hydroxylated wz-ZnO(0001) (5.6 μ-OH nm⁻²), surface Zn atom (bonded to 4 O; 1.3 Å below the adsorbate-free surface's top heavy atom; one of 3 alike) beside the adsorbed product of the step OH* + EtSH → SEt* + H2O, coverage = 0.92/nm2 by HSE06 ΔSCF on r²SCAN+rVV10 geometries (remark: its lab check passed, but had no case like this; the slab has an unscreened polarization field; the slab's own field lowers the top's lines by roughly 0.2 eV against the substrate's; the product may have lower forms) -> binding energy offset of the zinc 2p3/2 photoemission peak from the substrate's own peak 0.68 eV
pristine am-InGaZnO4 surface, surface Zn atom (bonded to 3 O, and to C of the adsorbate; 1.7 Å below the adsorbate-free surface's top heavy atom) beside intact adsorbed Pt(MeCp)Me3, coverage = 0.86/nm2 by PBEsol ΔSCF on r²SCAN+rVV10 geometries (remark: its lab check passed, but had no case like this; one small patch, and a learned potential made the glass) -> binding energy offset of the zinc 2p3/2 photoemission peak from the substrate's own peak 0.23 eV